DFT (r2SCAN) predicts that V3Te2 in I4/mmm has a calculated electronic band gap of 0.00 eV.